DFT results

Within r2SCAN+rVV10, In2Ga2Se3Te in Cm is found to have a hole mass (harmonic mean over directions) of 0.236 m_e. Eu2FeH6 in Fm-3m (-0.5% biaxial strain in the (001) plane) was studied in LC-ωPBE, where its net moment equals 1.6 μB per atom.